Simulation summary

With DFT-r2SCAN, we obtain for Sc3Ru3GeSi2 [P-62m, hexagonal] an average interband ε₂ between 800 and 2500 nm of 21.

Calculations on Rb2Mo9S11 [R-3c, rhombohedral] with DFT-r2SCAN yield an average interband ε₂ between 800 and 2500 nm of 5.6.